First-principles data

Within PBEsol, CaLa₂Zn [Immm] is found to have a ΔE_f of -0.09 eV atom⁻¹. CaNi4Ga6 [P-6m2] was studied in OFR2, where its ΔE_f equals -0.41 eV atom⁻¹. La₃Pt₄Ge₂ [C2/m] was studied in vdW-DF2 (remark: doubtful: it includes the strain energy of another functional's geometry), where its ΔE_f equals -1.01 eV atom⁻¹. Within PET-OMat-S+D3(BJ) (machine-learned potential), WGaSe₄ [C2/m] is found to have a ΔE_f of -0.31 eV atom⁻¹. Within HSE06, GeSe2 [P3121] is found to have a ΔE_f of -0.22 eV atom⁻¹. In the lab, GeSe2 (phase not stated) shows a formation enthalpy of -90 kJ/mol (298 K). Rb₂KTaNb₂O₉ [P3m1] was studied in AM05, where its ΔE_f equals -2.61 eV atom⁻¹. Ba2MgS2I2 [I4/mmm] was studied in PBEsol, where its ΔE_f equals -1.93 eV atom⁻¹. CuAg₃Ge₄P₄S₄ [R3m] was studied in PET-MAD-S 1.6 (machine-learned potential), where its ΔE_f equals -0.18 eV atom⁻¹. Within PBEsol, hafnium digermanide [P6₂22] is found to have a ΔE_f of -0.53 eV atom⁻¹. Cd₄PbSn₃S₈ [Pmm2] was studied in r2SCAN, where its ΔE_f equals -0.57 eV atom⁻¹. LaAt₃ [Cmcm] was studied in rVV10, where its ΔE_f equals -1.51 eV atom⁻¹. NaLuO₂ [R3̄m] was studied in LDA (remark: doubtful: it includes the strain energy of another functional's geometry), where its ΔE_f equals -3.09 eV atom⁻¹. Within BEEF-vdW, PtNi2Cu3Al6 [I4mm] (remark: doubtful: it includes the strain energy of another functional's geometry) is found to have a ΔE_f of -0.46 eV atom⁻¹. ordered PdSe₀.₂₅S₀.₇₅ [P1̄] was studied in PET-MAD-S 1.6 (machine-learned potential), where its ΔE_f equals -0.46 eV atom⁻¹. Within r2SCAN, NbW3Mo2 [Imma] is found to have a ΔE_f of -0.07 eV atom⁻¹. Within PBEsol, Ti₆AlCdP [P6̄2c] is found to have a ΔE_f of -0.45 eV atom⁻¹. Within SOGGA11, Sr₄Ga₂SiGeN₂ [Pm] is found to have a ΔE_f of -0.54 eV atom⁻¹. Within HSE06, Ba₃TaTi₂O₉ [P3̄m1] is found to have a ΔE_f of -3.17 eV atom⁻¹. Within r2SCAN, Hg₂MgO₃ [Cmc2₁] is found to have a ΔE_f of -1.13 eV atom⁻¹. Within HSE06+D3(BJ), a sheet of PtSn2Nb2S10 [Cm] (1 layer) (remark: doubtful: it includes the strain energy of another functional's geometry) is found to have a ΔE_f of -0.63 eV atom⁻¹. SrAl2O4 [Ama2] was studied in MACE-MPA-0 (machine-learned potential), where its ΔE_f equals -3.20 eV atom⁻¹. In experiments on SrAl2O4 (P21), the formation enthalpy is -554.98 kcal/mol, or -3.438 eV/atom (298 K). Hg₂Zn₃S₂Te₃ [Imm2] was studied in PET-OMat-S+D3(BJ) (machine-learned potential), where its ΔE_f equals -0.36 eV atom⁻¹. AuPd₂InSn₂ [P3̄m1] was studied in PET-OMat-S (machine-learned potential), where its ΔE_f equals -0.30 eV atom⁻¹. Within rVV10, MgSnP [R-3m] (remark: doubtful: it includes the strain energy of another functional's geometry) is found to have a ΔE_f of -0.31 eV atom⁻¹.